First-principles data

When the reaction O-H* + Hf(MeCp)2Me2 → O-Hf(MeCp)2Me* + CH4 (Hf(MeCp)2Me2 = dimethylbis(methylcyclopentadienyl)hafnium) on O-covered TiN(111) (1 ML O in the sites the next N layer would occupy), 1/3 of the O carrying H (simulation cell cross-section 1.62 nm²) is calculated with RPBE//r2SCAN+rVV10 (remark: not checked against measurements), the energy of the separated products relative to the separated reactants is -0.17 eV. We ran rev-vdW-DF2//r2SCAN+rVV10 on the reaction [C2H5O]* + Hf(MeCp)2Me(OMe) → Me* + [C2H5O]Hf(MeCp)2(OMe) (Hf(MeCp)2Me(OMe) = methoxo(methyl)bis(methylcyclopentadienyl)hafnium) at a full inhibitor layer of ethanol (bound by EtOH + OH* → C2H5O* + H2O; 5.9 per nm²), less one molecule per cell, on OH-terminated amorphous HfO2 (6.7 OH nm⁻²) (simulation cell cross-section 1.19 nm²) (remark: not checked against measurements; one patch of a glass that a learned potential made) and found that its reaction energy to the adsorbed products, relative to the separated reactants is -0.52 eV and its energy of the separated products relative to the separated reactants is 0.34 eV. When the reaction [C4H9S]* + Ru(EtCp)(NC4H4) → EtCp* + [C4H9S]Ru(NC4H4) (Ru(EtCp)(NC4H4) = (ethylcyclopentadienyl)(pyrrolyl)ruthenium) at a full inhibitor layer of butanethiol (bound by BuSH → C4H9S* + ½ H2; 6.1 per nm²), less one molecule per cell, on bare (111) face of copper (simulation cell cross-section 1.48 nm²) is calculated with rev-vdW-DF2//r2SCAN+rVV10 (remark: not checked against measurements), the energy of the separated products relative to the separated reactants is 2.67 eV. When the reaction Ru(tmm)(CO)3 → Ru(tmm)(CO)2* + CO (Ru(tmm)(CO)3 = tricarbonyl(trimethylenemethane)ruthenium) on (0001)-oriented β-Si3N4 surface exposing 6.0 Si-H sites/nm² and 6.0 NH sites/nm² (simulation cell cross-section 1.50 nm²) is calculated with rev-vdW-DF2//r2SCAN+rVV10 (remark: not checked against measurements), the energy of the separated products relative to the separated reactants is 1.14 eV. When the reaction BuPO3H2* → BuPO3H2 at a full inhibitor layer of butylphosphonic acid (bound by BuPO3H2 + OH* → PC4H10O3* + H2O; 3.4 per nm²) on amorphous MoO3 with 4.1 OH/nm² (model of the native oxide on Mo) (simulation cell cross-section 1.46 nm²) is calculated with rev-vdW-DF2//r2SCAN+rVV10 (remark: r2SCAN+rVV10 missed its lab check on layers' densities and losses; one patch of a glass that a learned potential made), the ΔEr (gaseous product desorbed) is 2.17 eV. When the reaction O-H* + HfCl4 → O-HfCl3* + HCl at a full inhibitor layer of (dimethylamino)trimethylsilane (bound by SiMe3(NMe2) + H* → SiC3H9* + C2H7N; 2.8 per nm²), less one molecule per cell, on wurtzite CoO(0001) with 5.7 bridging OH per nm² (a model of native cobalt oxide) (simulation cell cross-section 1.40 nm²) is calculated with rev-vdW-DF2//r2SCAN+rVV10 (remark: not checked against measurements; this method nearly closes the oxide's gap), the energy of the separated products relative to the separated reactants is -1.58 eV. We ran ωB97M-V//r2SCAN+rVV10 on the reaction Ru(C5H5)* + H2 → RuH* + CpH on a-Al2O3 with 7.2 OH nm⁻², bearing O-Ru(C5H5)* from O-H* + RuCp2 → O-Ru(C5H5)* + CpH (simulation cell cross-section 1.11 nm²) (remark: not checked against measurements; one patch of a glass that a learned potential made; the slab has a lower form) and found that its reaction energy to the adsorbed products, relative to the separated reactants is 0.48 eV, its energy of the separated products relative to the separated reactants is 3.70 eV, its ΔE_rxn (separated reactants → separated products, surface annealed) is 3.06 eV and its E_des of the gaseous product is 3.22 eV. We ran HSE06-D3(BJ)//r2SCAN+rVV10 on the reaction Cl* + Hf(NEtMe)4 → NEtMe* + HfCl(NEtMe)3 (Hf(NEtMe)4 = tetrakis(ethylmethylamido)hafnium) on chlorine-functionalized SiO2(101) in the α-cristobalite phase with 4.9 Cl per nm² (simulation cell cross-section 1.63 nm²) (remark: not checked against measurements; the gaseous product is hardly bound there) and found that its reaction energy to the adsorbed products, relative to the separated reactants is -0.46 eV. We ran r2SCAN+rVV10 on the reaction Hf(NMe2)4 → C8H23HfN4* + H* (by C-H scission; Hf(NMe2)4 = tetrakis(dimethylamido)hafnium) at a full inhibitor layer of acetic acid (bound by AcOH → C2H3O2* + ½ H2; 7.2 per nm²), less one molecule per cell, on bare (111) face of platinum (simulation cell cross-section 1.67 nm²) (remark: not checked against measurements; a product has no bond to the surface, and might desorb) and found that its reaction energy to the adsorbed products, relative to the separated reactants is 0.01 eV. We ran rev-vdW-DF2//r2SCAN+rVV10 on the reaction MoO2Cl2 → MoOCl2* + O* at a full inhibitor layer of butanal (bound by butanal → C4H7O* + ½ H2; 3.8 per nm²) on bare (0001) face of ruthenium (simulation cell cross-section 1.57 nm²) (remark: not checked against measurements; the inhibitors move aside, over an unknown barrier) and found that its reaction energy to the adsorbed products, relative to the separated reactants is -1.17 eV. When the reaction HfCp2Cl2 → Hf(C5H5)2Cl* + Cl* (HfCp2Cl2 = dichlorobis(cyclopentadienyl)hafnium) at a full inhibitor layer of butanethiol (bound by BuSH → C4H9S* + ½ H2; 6.1 per nm²), less one molecule per cell, on bare W(110) (1.48 nm² cell) is calculated with optB88-vdW//r2SCAN+rVV10 (remark: not checked against measurements; a product has no bond to the surface, and might desorb; the reference layer relaxed to a lower form), the reaction energy to the adsorbed products, relative to the separated reactants is 0.49 eV. When the reaction O-H* + HfCp(OMe)3 → O-Hf(C5H5)(OMe)2* + MeOH (HfCp(OMe)3 = (cyclopentadienyl)trimethoxohafnium) on disordered RuO2 layer on Ru(0001), with 3.8 OH per nm² (a model of ruthenium's native oxide) (1.57 nm² cell) is calculated with r2SCAN+rVV10 (remark: not checked against measurements; one patch of a glass that a learned potential made; the path is probably at a poor site), the energy of the separated products relative to the separated reactants is -0.74 eV and the ΔE_rxn (separated reactants → separated products, surface annealed) is -1.23 eV. When the reaction InCp → In* + C5H5* (InCp = (cyclopentadienyl)indium) at a full inhibitor layer of (dimethylamino)trimethylsilane (bound by SiMe3(NMe2) → SiC5H14N* + ½ H2; 2.0 per nm²) on bare (110) face of molybdenum (simulation cell cross-section 1.54 nm²) is calculated with rev-vdW-DF2//r2SCAN+rVV10 (remark: not checked against measurements; the inhibitors move aside, over an unknown barrier), the reaction energy to the adsorbed products, relative to the separated reactants is -1.72 eV. We ran rev-vdW-DF2//r2SCAN+rVV10 on the reaction Hf(NMe2)4 → C8H23HfN4* + H* (by C-H scission; Hf(NMe2)4 = tetrakis(dimethylamido)hafnium) on bare Ir(111) (1.02 nm² cell) (remark: not checked against measurements) and found that its ΔEr for forming the adsorbed products from the non-interacting reactants, with the surface annealed is -3.58 eV. When the reaction Si-H* + Ru(tmm)(CO)3 → Si-Ru(CO)3(tmm·H)* (Ru(tmm)(CO)3 = tricarbonyl(trimethylenemethane)ruthenium) on Si(100)-(2×1) with one Si–NH2 and one Si–H per dimer and all Si–NH2 sites along the same edge of the row (simulation cell cross-section 1.18 nm²) is calculated with HSE06-D3(BJ)//r2SCAN+rVV10 (remark: not checked against measurements), the reaction energy to the adsorbed products, relative to the separated reactants is -0.67 eV. We ran RPBE//r2SCAN+rVV10 on the reaction CoCp(CO)2 → Co(CO)2* + C5H5* (CoCp(CO)2 = dicarbonyl(cyclopentadienyl)cobalt) on bare (0001) face of cobalt (simulation cell cross-section 0.84 nm²) (remark: not checked against measurements; a structure isn't fully relaxed; other bonds change too) and found that its reaction energy to the adsorbed products, relative to the separated reactants is -0.09 eV. When the reaction Hf(NEtMe)4 → Hf(NEtMe)3* + NEtMe* (with further changes of bonds; Hf(NEtMe)4 = tetrakis(ethylmethylamido)hafnium) on hydroxylated (0001) surface of wurtzite ZnO with 5.6 bridging OH groups per nm² (simulation cell cross-section 1.08 nm²) is calculated with r2SCAN+rVV10 (remark: not checked against measurements; other bonds change too; the polar slab has an unscreened field), the ΔEr for forming the adsorbed products from the non-interacting reactants, with the surface annealed is -3.84 eV. When the reaction O-H* + Hf(NMe2)4 → O-Hf(NMe2)3* + HNMe2 (Hf(NMe2)4 = tetrakis(dimethylamido)hafnium) on OH/H-terminated Si0.5Ge0.5(100) (Si-OH and Ge-H on every dimer, alternating from side to side along the row) (simulation cell cross-section 1.22 nm²) is calculated with optB88-vdW//r2SCAN+rVV10 (remark: not checked against measurements; one random arrangement of the alloy), the reaction energy to the adsorbed products, relative to the separated reactants is -2.41 eV, the energy of the separated products relative to the separated reactants is -1.59 eV and the E_des of the gaseous product is 0.81 eV. When the reaction O-H* + MoO2Cl2 → O-MoOCl2(OH)* on rutile SnO2(110), hydroxylated (terminal OH: 4.7 nm⁻², bridging OH: 4.7 nm⁻²) (simulation cell cross-section 1.29 nm²) is calculated with optB88-vdW//r2SCAN+rVV10 (remark: not checked against measurements; other bonds change too; sensitive to the slab's thickness; the product is barely a minimum), the reaction energy to the adsorbed products, relative to the separated reactants is -0.70 eV. We ran ωB97M-V//r2SCAN+rVV10 on the reaction Ru(EtCp)* + H2 → RuH* + EtCpH on a-Ta2O5/O-Ru(EtCp)* with 4.7 OH nm⁻², formed via O-H* + Ru(EtCp)(dmpd) → O-Ru(EtCp)* + Hdmpd (simulation cell cross-section 1.27 nm²) (remark: not checked against measurements; a structure isn't fully relaxed; one patch of a glass that a learned potential made; the precursor's own reaction is doubtful; the slab has a lower form) and found that its energy of the separated products relative to the separated reactants is 3.98 eV.